DFT results

## SrZr2Se4 (Cmcm, no. 63)
r2SCAN+rVV10 results
energy of formation: -1.7 eV/atom

## Mg14NbSb (Amm2, no. 38)
r2SCAN results
energy of formation: 0.0 eV/atom

## K2MoOCl5 (I4mm, no. 107)
r2SCAN+U+rVV10 results
energy of formation: -1.7 eV/atom

## TlCaYCl6 (P-31c, no. 163)
r2SCAN+rVV10 results
energy of formation: -2.4 eV/atom

## C7H5BrO2 (P21/c)
r2SCAN+rVV10 results
energy of formation: -0.3 eV/atom

## CsPuO2(CO3) (P63/mmc)
r2SCAN+U results
energy of formation: -2.5 eV/atom

## CaSnWO6 (P-31c, no. 163)
r2SCAN results
energy of formation: -2.4 eV/atom

## Pr4(SeO3)2(SeO4)F6 (C2/c, no. 15)
r2SCAN results
energy of formation: -2.8 eV/atom